{"compound": "Cs₂Fe₂TeI₇", "space_group": "P1", "system": "dopants far apart", "method": "DFT-PBEsol", "remark": "not the ground state", "total magnetic moment per cell [μ_B]": 18, "largest local spin magnetic moment μ_spin [μ_B]": 3.447, "pair interaction energy (negative = attractive) [eV]": 0.038}
{"compound": "Zr₂InN(112̄0) surface", "space_group": "R3̄m", "system": "film thickness 6.5 Å", "method": "DFT-HSE06", "remark": "doubtful: it includes the strain energy of another functional's geometry", "γ_surf [J m-2]": 1.70}